Calculations on TiNbSi2 in C2/m with PET-MAD-S 1.6 (machine-learned potential) (remark: without LO-TO splitting) yield a highest-frequency Γ mode without LO–TO splitting of 377 cm^-1. With HSE, we obtain for HfRhNiCu in Pmmm ((001) biaxial strain, ε∥ = +1.6%, ε⊥ = 0) a lowest Γ-point phonon frequency excluding acoustic modes (imaginary reported as negative) of 119.5 cm^-1. Calculations on Zr2LiAu in P4/mmm with GGA-PBEsol yield a density of states within about 0.2 eV of the Fermi energy of 0.986 states/eV per atom, an average Fermi velocity of 4.134 10⁵ m/s, an orientationally averaged unscreened plasma frequency of 5.658 eV, an ab-plane unscreened plasma frequency of 5.837 eV, an intraband plasma frequency ωp (E ∥ c) of 5.280 eV and a direction-averaged ρλ of 7.630 10⁻¹⁶ Ω m². Calculations on NbTiPd2Cu2Al2 in P-4m2 with SCAN yield a volume per atom of 14.3 Å³ per atom. With HSE, we obtain for Ga2PSb in Cm a computed direct band gap of 1.070 eV. With GGA-PBEsol, we obtain for TiAuGa in F-43m a νH of 0.333, a polycrystalline longitudinal sound velocity of 4.552 km s⁻¹, a transverse sound velocity vt of the polycrystalline aggregate of 2.277 km s⁻¹ and a ΘD (elastic) of 289.3 K. With r²SCAN, we obtain for NiAs-type scandium monotelluride ((11-20) in-plane biaxial strain of +1%) a volume per atom of 25.9 Å³ per atom. Calculations on Zr2As in I4/mmm with PET-OMAD-S (machine-learned potential) yield a lowest Γ-point phonon frequency excluding acoustic modes (imaginary reported as negative) of 91.51 cm^-1. Calculations on Ti3VC2Si2 in Pm with GGA-PBEsol (remark: doubtful: the average over energy may be far from the value at the Fermi level itself, and can even change the other way) yield a density of states within about 0.2 eV of the Fermi energy of 0.539 states/eV per atom. Calculations on ordered C2Si0.5Ge2.5 in Cm with PET-OMat-S (machine-learned potential) yield a heat of formation of 0.55 eV atom⁻¹. With r²SCAN, we obtain for KIrSe2 in R-3m an electron effective mass of 0.34 mₑ. Calculations on ordered NbW0.5Mo4.5 in Immm with GGA-PBEsol yield a density of states within about 0.4 eV of the Fermi energy of 0.564 states/eV per atom, a VRH shear modulus G of 123.2 GPa, an E_Hill of 320.6 GPa, a highest zone-center phonon frequency of the computed cell of 267.7 cm^-1, a νH of 0.301 and a polycrystalline longitudinal sound velocity of 6.304 km s⁻¹.